DFT results

We ran r²SCAN+D4 on Ag4SO4 (F-43m) and found that its formation enthalpy is -0.64 eV/atom.
We ran GGA-PBE on NiAs-type vanadium monotelluride and found that its formation enthalpy is -0.25 eV/atom.
When Sr2MnGaO6 (Fm-3m) is calculated with r²SCAN, the formation enthalpy is -2.42 eV/atom.
When NdLi3Sb2 (P-3m1, no. 164) is calculated with GGA-PBE, the formation enthalpy is -0.86 eV/atom.
We ran GGA-PBE on CuS2 (Pa-3) and found that its formation enthalpy is -0.10 eV/atom.
We ran r²SCAN on Na2YbCdSb2 (Pmc21) and found that its formation enthalpy is -0.73 eV/atom.
When RhCo2YSi2 (Imma, no. 74) is calculated with r²SCAN, the formation enthalpy is -0.80 eV/atom.
When PaAlSr2O6 (I4/m, no. 87) is calculated with r²SCAN, the formation enthalpy is -3.47 eV/atom.
We ran GGA-PBE on MnVTa (Imma, no. 74) and found that its formation enthalpy is -0.23 eV/atom.
When TiUO4 (P2/c, no. 13) is calculated with r²SCAN, the formation enthalpy is -3.49 eV/atom.
When Cs2CoVO5 (P21) is calculated with r²SCAN, the formation enthalpy is -2.08 eV/atom.
We ran r²SCAN+rVV10 on Sc2RbI2F5 (I4/mmm, no. 139) and found that its formation enthalpy is -3.26 eV/atom.
We ran r²SCAN on WVN2 (R3m, no. 160) and found that its formation enthalpy is -0.84 eV/atom.
We ran HSEsol on SnIn4TeBr4 (I4/m, no. 87) and found that its formation enthalpy is -0.54 eV/atom.
We ran r²SCANh on lithium aluminum disulfide (I-42d, no. 122) and found that its formation enthalpy is -1.50 eV/atom.
When MoLaAsH (P4/nmm, no. 129) is calculated with r²SCAN, the formation enthalpy is -0.77 eV/atom.